Cs2VF6 [Cmcm] by r2SCAN+U (remark: the magnetic order is undecided) -> maximum on-site magnetic moment 0.76 μ_B, J_s 0.07 T, min(E_non-FM) − E_FM 0.0 meV per magnetic atom
orthorhombic Ra2IrO5 [Pnma, orthorhombic] by r2SCAN+rVV10 -> maximum on-site magnetic moment 1.00 μ_B, J_s 0.00 T, min(E_non-FM) − E_FM -70 meV per magnetic atom
monoclinic Ag3Ni3TeO8 [C2/m, monoclinic] by DFT-r2SCAN (remark: the magnetic order is undecided) -> maximum on-site magnetic moment 1.61 μ_B, J_s 0.00 T, magnitude of the spin polarisation P at the Fermi energy 0.00 %, min(E_non-FM) − E_FM -3 meV per magnetic atom
GeV3O9 [Cc] by r2SCAN+U (remark: the magnetic order is undecided) -> maximum on-site magnetic moment 0.57 μ_B, J_s 0.06 T, min(E_non-FM) − E_FM 0.9 meV per magnetic atom
trigonal Zn3MnS4 [P3m1, trigonal] by DFT-HSE06 -> maximum on-site magnetic moment 4.26 μ_B, J_s 0.00 T, min(E_non-FM) − E_FM -88 meV per magnetic atom
trigonal NaMnCrF6 [P321, trigonal] by r2SCAN+U (remark: the magnetic order is undecided) -> maximum on-site magnetic moment 4.25 μ_B, J_s 0.60 T, min(E_non-FM) − E_FM -1 meV per magnetic atom; vs experiment: NaMnCrF6 (phase not stated): saturation moment per atom = 0.67 μB (4.2 K)
monoclinic Mn3Pd7 [C2/m, monoclinic] by DFT-r2SCAN -> maximum on-site magnetic moment 4.19 μ_B, J_s 0.00 T, magnitude of the spin polarisation P at the Fermi energy 0.00 %, min(E_non-FM) − E_FM -46 meV per magnetic atom
Er2Cu(SO4)2(SeO3)2 [P-1] by r2SCAN+U (remark: 4f moments left out; the magnetic order is undecided) -> maximum on-site magnetic moment 0.75 μ_B, J_s 0.04 T, min(E_non-FM) − E_FM 0.0 meV per magnetic atom